[r²SCAN] 4H-silicon carbide, complex formed by a Mg substitutional on Si and a Si antisite on the C site, 4H polytype, charge +3, Cs symmetry, local vibrational mode: the 4th highest of 4, mostly of atoms other than the defect's Si, in a phonon gap (remark: its lab check passed, but had no case like this): harmonic frequency = 652 cm⁻¹, harmonic frequency with the defect's ²⁸Si replaced by ³⁰Si = 652 cm⁻¹
[DD-PBE0 on r2SCAN geometries] interstitially incorporated Sb in amorphous La2O3, averaged over the lowest-energy site in each cell (remark: not checked against measurements; a learned potential made the glass; this method may prefer other sites): trap level E_t − E_v (3+/1+) = 3.29 eV, trap level E_t − E_v (1+/1−) = 3.32 eV
[r2SCAN with semicore states] amorphous 3:2:1 indium-gallium-zinc oxide, O atom (bonded to 1 In, 1 Ga and 1 Zn at 1.85 to 2.16 Å), quenched structure 5, no defects (remark: such values missed their lab check; a learned potential made the glass): ¹⁷O quadrupole coupling constant (C_Q) = 4.46 MHz
[transition-state theory on r2SCAN+rVV10 with RPBE's prefactor] lone Y ad-atom on Fe(100) (remark: this method missed its lab check on barriers): Γ_hop per path in the easiest direction at 25 °C = 3.4e+09 s⁻¹, Γ_hop per path in the easiest direction at 100 °C = 1.2e+10 s⁻¹, Γ_hop per path in the easiest direction at 250 °C = 5.3e+10 s⁻¹
[HSE06 on r2SCAN geometries] amorphous oxide of Ga and Zn in the atomic ratio 2:1, Ga atom (bonded to 4 O; 3.13 Å from the defect) at interstitial H (charge +1; as a hydroxyl; nearest metals Ga at 2.4 Å, Zn at 2.5 Å, Ga at 2.6 Å, Ga at 3.0 Å and Ga at 3.1 Å) (remark: such values missed their lab check; a learned potential made the glass): C_Q (e²qQ/h) of ⁷¹Ga = -9.1 MHz
[r2SCAN+rVV10] clean InP(110), etch step *In + *PH2 + HBr(g) → *In-Br + PH3(g) (HBr turning PH2 into PH3; once the site has reacted with 2 HBr), 1.47 nm² surface cell (remark: not checked against measurements; the reference surface relaxed to a lower form): binding energy of the reactant on the surface before reaction (negative if bound) = -0.36 eV, E_rxn, isolated reactants to isolated products = -0.62 eV, ΔE_rxn (separated reactants → adsorbed products, before desorption) = -1.84 eV
[TASK] H_i near the a-SiO2/1L-MoS2 interface, depth 0.4 Å in 1L-MoS2 (from interface 1), 1 O neighbours at q = +1, 1 S neighbours at q = -1 (remark: one site in one model; its depth differs with its charge; the same calculation in HSE06 missed its lab check): defect level (+1/0) above the valence band edge of monolayer MoS2 = 1.36 eV
[r2SCAN + one-dimensional multiphonon theory with HSE06 coupling] α-Al2O3 (space group R-3c), Na on Al's site, net spin 1 μB at charge -1 and 0 μB at charge -2 (remark: less sure for a partly filled level; from an extrapolated curve; near or past the s-wave limit, so it only shows fast capture; such values missed their lab check badly, and real capture can be far faster): σ_p(T = 300 K) for direct multiphonon capture of a hole at a defect of charge -2 = 6.3e-14 cm²
[r2SCAN on HSE06 geometries] AlN (aluminum nitride), complex formed by a B substitutional on Al and a Li substitutional on Al, charge 0, spin 1, about C1 symmetry, nucleus: Al with 4 N at 1.87 to 1.91 Å, 4.73 Å from the atom with the most spin (remark: the isotropic part lacks core polarization): isotropic ²⁷Al HFCC = -12.1 MHz, b(²⁷Al) = (A_∥ − A_iso)/2 = 0.40 MHz
[harmonic transition-state theory on optB88-vdW//rev-vdW-DF2] SiH3CH3* → CH3* + SiH3* on F-precovered, Si-terminated NbSi2(10-12) (16.3 F/nm²), surface cell area 1.53 nm² (remark: the same calculation in rev-vdW-DF2 missed its lab check on clean surfaces' barriers; the layer has a lower arrangement that the search missed; the surface itself rearranges; the layer rearranges into a higher form than its reference, and a lower one may exist; may include a further rebuilding of the surface; a lower path, on which other bonds change too, may exist): log10 of the unblocked reaction probability per gas-surface encounter at 300 °C (no blocking by the layer) = -42.7
[LAK on r2SCAN geometries] AlP (F-43m) with Si on 3.12% of the P sites (7.6×10²⁰ cm⁻³), periodic array of neutral dopants, at the undoped r2SCAN lattice, site symmetry -43m, no spin-orbit coupling (remark: not checked against measurements; another form is close in energy, and other methods may prefer it; its carriers are neither clearly free nor bound; the valence band edge is ill-defined): doping-induced energy shift of the lowest VBM sublevel, minority spin = -0.235 eV, spectral weight of the lowest-energy component of the split valence band maximum in the minority-spin channel = 47 %, energy of the second-lowest minority-spin VBM-derived level relative to the undoped VBM = 0.390 eV, spectral weight of the second-lowest-energy component of the split valence band maximum in the minority-spin channel = 52 %
[HSE] V_N near the Al2O3/GaN(0001) interface, interface 1 (Al2O3 on Ga-polar GaN(0001)), 1.5 Å into the GaN (remark: one site in one model; a metastable level; the defect moves or rebonds away from this site; includes a wider rearrangement of the stack; this method missed its lab check): (+3/+2) charge transition level above the VBM of GaN = 2.50 eV
[r2SCAN+rVV10//rev-vdW-DF2] surface step Ni(acac)2* + O* → Ni(acac)* + CH3C(O)2CHC(CH3)O* on the nickel (111) surface, acac: acetylacetonate (remark: this method puts whole depositions too far uphill; its magnetic state may differ from rev-vdW-DF2's): reaction energy with each species adsorbed separately = 1.01 eV
[r²SCAN] monoclinic hafnia, complex formed by a Ta substitutional on Hf and interstitial H, most stable configuration of each charge state (remark: not checked against measurements): relaxation volume for q = -1, E_F at the VBM = 1.9 Å³, relaxation volume of the defect with charge -1, electron chemical potential at the CBM = 1.0 Å³
[ωB97X-D3(BJ)] vapor-phase conversion of NbF5 and In(CH3)3 into Nb(CH3)F4 and In(CH3)2F by exchange of ligands: relative entropy ΔS of the singlet TS in step 2 of 2 at 298 K and 1 bar (separated reactants as zero) = -195.7 J/(mol K), zero-point energy contribution to the transition-state enthalpy relative to the separated reactants (singlet pathway, step 2 of 2) = 7.2 kJ/mol
[ωB97X-D3(BJ)] the gas-phase ligand exchange Cu(dmap)2 + AlH(CH3)2 → CuH(dmap) + Al(dmap)(CH3)2, dmap: 1-dimethylamino-2-propoxide: transition-state entropy at 298 K and 1 bar (relative to the separated reactants, doublet path, step 2 of 2) = -196.1 J/(mol K), zero-point contribution to the transition-state enthalpy (relative to the separated reactants, doublet path, step 2 of 2) = 7.6 kJ/mol
[r2SCAN+rVV10] (001)-oriented polar orthorhombic Hf0.5Zr0.5O2 (space group Pca2_1) between short-circuited (110)-oriented tungsten electrodes, 8 cation planes thick, ordered alloy, bcc W strained to fit the film, abrupt single-domain model, polarization counted from cubic fluorite, with Mo in place of all the outermost cations and 1 O added for each outermost cation at its top interface, polarized away from the top interface, at the interface that the polarization points toward (remark: not checked against measurements): density of atomic contacts across the interface between film-side Hf and electrode-side W = 15.1 per nm², smallest interatomic separation between film-side Hf and electrode-side W = 2.86 Å, average Hf(film)–W(electrode) contact distance = 3.32 Å
[vdW-DF2] ZnEt2 adsorbed on TiN(111), with a full layer of F in the places of the next N, 1.08 intact molecules per nm² (remark: not checked against measurements; an idealized termination): ΔE_ads (negative means binding) = -0.45 eV
[r²SCAN] AlNTi2 (space group P63/mmc), MAX phase, shear on the (0001) plane in the [2-1-10] direction, all other stress components relaxed: volumetric strain at a shear strain of 1.4% = 0.0 %, volumetric strain at a shear strain of 3.5% = 0.1 %, volumetric strain at a shear strain of 7% = 0.4 %, volumetric strain at a shear strain of 10.5% = 0.8 %, volumetric strain at a shear strain of 12.2% = 1.1 %, volumetric strain at a shear strain of 14% = 1.4 %
[r²SCAN] amorphous 2:3:1 indium-gallium-zinc oxide, 11 O atoms (those within 4 Å of the defect) at an O vacancy (charge 0; the missing O was bonded to 3 In and 1 Ga; nearest metals In at 1.7 Å, In at 2.3 Å, Ga at 2.5 Å, Ga at 2.8 Å and In at 2.8 Å) (remark: not checked against measurements; a learned potential made the glass): average defect-induced change in the initial-state O 1s binding energy of the same atoms = 0.08 eV
[HSE] tetragonal (P42/nmc) Hf0.5Zr0.5O2 with Sc on 12.5% of the cation sites and Mo on 6.25% of the cation sites, stress-free, one quasi-random Hf13Zr13Sc4Mo2O64 cell (remark: the same calculation in r2SCAN+rVV10 missed its lab check; the tetragonal cell is distorted, and is tetragonal only on average): mean static dielectric constant at fixed strain = 39.1, ε_min^S (static, smallest principal value) = 22.3, median principal value of the static relative permittivity tensor, constant strain = 39.4, largest eigenvalue of the static dielectric tensor at fixed strain = 55.6
[HSE] wurtzite ZnO (space group P63mc), Ag on Zn's site next to Sn on Zn's site, charge +2, spin 1/2, about C1 symmetry, nucleus: O with 3 Zn at 1.98 Å and 1 Ag at 2.15 Å, 2.15 Å from the atom with the most spin: isotropic ¹⁷O hyperfine constant A_iso = -46.9 MHz, anisotropic part b of the ¹⁷O hyperfine interaction (A∥ = a_iso + 2b) = -37.5 MHz, e²qQ/h for ¹⁷O = -4.04 MHz, η = 0.05, Voronoi spin population of the atom = 0.225 electrons, s contribution to the site's PAW-sphere spin magnetisation = 0.007 electrons
[r²SCAN] amorphous oxide of In and Ga in the atomic ratio 2:1, O atom (bonded to 3 In and 1 Ga; 3.46 Å from the defect) at interstitial H (charge +1; as a hydroxyl; nearest metals Ga at 2.4 Å, Ga at 2.4 Å, Ga at 2.4 Å, In at 2.8 Å and In at 2.9 Å) (remark: such values missed their lab check; a learned potential made the glass): ¹⁷O quadrupole coupling constant (C_Q) = -2.42 MHz, quadrupole asymmetry parameter η = 0.53
[harmonic transition-state theory on optB88-vdW//rev-vdW-DF2] decomposition of adsorbed BH2N(C(CH3)(NCH(CH3)2))(CH(CH3)2) to adsorbed BHN(C(CH3)(NCH(CH3)2))(CH(CH3)2) and adsorbed H on Co(0001) (remark: the same calculation in rev-vdW-DF2 missed its lab check on barriers; a lower, chelated state may have been missed): 200 °C forward rate constant, log10(k/s⁻¹) = 8.0, 300 °C forward rate constant, log10(k/s⁻¹) = 8.8, 400 °C forward rate constant, log10(k/s⁻¹) = 9.3
[r²SCAN] Au (gold) (space group Fm-3m), (110) slab, slab thickness 16.0 Å, stepped termination, in-plane cell 2.92 Å × 8.25 Å: work function = 5.01 eV; vs experiment: work function = 5.2 eV (fcc, single crystal, (110) face)
[LDA on r2SCAN+rVV10 geometries] unsupported 6-cation-layer ZrO2 (001) slab cleaved from the monoclinic P21/c phase, 2×1 in-plane supercell, bare slab, 1 Sr replacing Zr plus 1 O vacancy in a 54 Å² cell, dopants in the topmost cation layer (remark: not checked against measurements): solution energy with chemical potentials set by B1 SrO and m-ZrO2 = -1.315 eV per Sr, Δ(E_vac,near − E_vac,far) on doping (faces near to and far from the dopants) = -1.69 eV
[r2SCAN+rVV10] perovskite SrTiO3 with 6 Nd for Sr and 6 Al for Ti in 8 formula units, one quasi-random cell, stress-free, space group Amm2 (remark: not checked against measurements): average Sr bond length = 2.666 Å, min. Sr bond length = 2.455 Å, ECN of Sr = 10.5, largest Sr displacement magnitude u_max from ideal positions = 0.11 Å, average Nd bond length = 2.580 Å, min. Nd bond length = 2.389 Å
[r2SCAN+rVV10] unpassivated clean InSb(110) surface, reaction Si2H6(g) → SiH3* + SiH3* (dissociative adsorption; SiH3 goes to the In atom and SiH3 to the Sb atom) at two bonded surface atoms (bare In and bare Sb), 1.80 nm² surface cell: d(Si–In) at the TS (bond formed) = 2.82 Å, d(Si–Sb) at the TS (bond formed) = 2.73 Å, TS bond length of the Si–Si bond that is cleaved = 2.68 Å, minimum possible magnitude of the imaginary frequency at the saddle point = 313 cm⁻¹
[transition-state theory on r2SCAN+rVV10] vitreous ZnSnO3, reaction Zn-O + H2 → Zn-H + H-O of one molecule with one Zn-O bond, at one 2 Å bond chosen for a low-energy saddle point, where the Zn under attack has 4 O neighbours and the leaving O has 1 Zn and 2 Sn, its other bonds lying at 102° and 117° to this one (remark: not checked against measurements; a learned potential made the glass; other bonds change too; reducing the cations instead may be far more favourable; no tunnelling or back reaction): log10 prefactor (s⁻¹, incl. ZPE term, 25 °C) = 14.0, log10 prefactor (s⁻¹, incl. ZPE term, 400 °C) = 13.5, log10 prefactor (s⁻¹, incl. ZPE term, 900 °C) = 13.3
[collision-limit rate theory on ωB97M-V//ωB97X-D3(BJ)] vapor-phase conversion of SnCl2 and In(CH3)3 into Sn(CH3)Cl and In(CH3)2Cl by exchange of ligands (remark: not checked against measurements; no saddle was found, and the real rate may be far lower): log10 of the upper-bound bimolecular rate constant in cm³/(molecule·s) at 100 °C (high-pressure limit) = -9.7, log10 of the upper-bound bimolecular rate constant in cm³/(molecule·s) at 200 °C (high-pressure limit) = -9.7, log10 of the upper-bound bimolecular rate constant in cm³/(molecule·s) at 300 °C (high-pressure limit) = -9.6, log10 of the upper-bound bimolecular rate constant in cm³/(molecule·s) at 400 °C (high-pressure limit) = -9.6
[r2SCAN+rVV10//rev-vdW-DF2] Ti(CH3)Cl3(ads) → TiCl3(ads) + CH3(ads) on Si-terminated TiSi2(111) (C54 phase) precovered with 17.6×10¹⁴ Ti atoms/cm², surface cell area 1.36 nm² (remark: the same calculation in rev-vdW-DF2 missed its lab check on clean surfaces' barriers): E_a,app (from the gas-phase reactant) = -4.92 eV
[rev-vdW-DF2] α-cristobalite SiO2(101) with 4.9 single silanols per nm², band of the Si-O stretch of OH bonded to Si (mixed with the bend of OH bonded to Si; motion of the slab's own bonds; the 3rd highest in wavenumber of 3 such; one mode per cell) at the reacting site after the step O-HfBr3* + H → O-HfBr2* + HBr (earlier: HfBr4 binds at O-H and loses Br as HBr), 1.6 nm² cell (remark: the product may have lower forms): average length of the stretching bonds = 1.653 Å